ScSbSe2Te (R3m)
functional: PBE+D3(BJ)
lattice constant a: 3.978 Å
lattice constant c: 57.67 Å

hexagonal Na3Bi (0001) surface (P6_3/mmc), 9.6 Å thick layer
functional: HSE06
electron affinity: 2.54 eV

ordered Mg0.5Hg0.5S (P-4m2), neutral magnesium interstitial, 32 atoms/cell
functional: HSEsol
calculated widest gap near the Fermi level: 1.062 eV
calculated gap between filled and empty levels: 0.811 eV

ordered Ga0.5Al0.5N (P3m1), neutral nitrogen vacancy (next to 1 Al and 3 Ga), in-plane strain: +0.5% biaxial, plane: (0001), cell size: 36 atoms, μi = μi(pure element)
functional: PBEsol
formation energy: 4.37 eV

Sr2HfZrO6 (100) surface (I4/m), 8.6 Å thick layer
functional: PW91
remark: doubtful: it includes the strain energy of another functional's geometry
surface energy: 1.26 J/m2

Ta6CN5 (010) surface (Amm2), 9.1 Å thick layer
functional: PBE
work function: 4.61 eV

ScCuSi (P-62m)
functional: PBE
volume: 15.7 Å³/atom

Pb3ZrTi2O9 (P4mm)
functional: PBE
lattice constant a: 3.919 Å
lattice constant c: 14.06 Å

ScPdSb, film with its surfaces parallel to the (110) planes, ≈9-Å-thick layer with the outermost Sb substituted by Cd, indices in the ordered crystal's lattice basis
functional: PBE
work function: 3.88 eV

ordered Mg0.5Zn0.5O, film with its surfaces parallel to the (11-20) planes, roughly 8 Å in thickness, a {110} face of the cubic parent, outermost magnesium substituted with tin
functional: PBE
ionization energy: 5.27 eV

rock-salt PbTe (Fm-3m), Bi substituting for Pb, 1 in 16
functional: PBEsol
lattice constant a: 6.441 Å
mean distance from the doped site to its 6 nearest neighbours: 3.172 Å
change in volume per atom: -0.182 %

Al3BiAsSb (P3m1), (11-20) surface, 8.6 Å film
functional: HSE06
electron affinity: 3.82 eV